| compound | space group | functional | remark | result |
|---|---|---|---|---|
| Y₄Pt₃Cu | Pmm2 | r2SCAN meta-GGA | - | avg. Bader charge (Y) 1.70 e; avg. Bader charge (Pt) -1.89 e; avg. Bader charge (Cu) -1.14 e |
| K3NdSm2Te6 | C2/m | r²SCAN+rVV10 | 4f levels left out | ΔE_hull 0.0 meV per atom; mass density 5.06 g/cc; formation energy with SOC -1.659 eV per atom |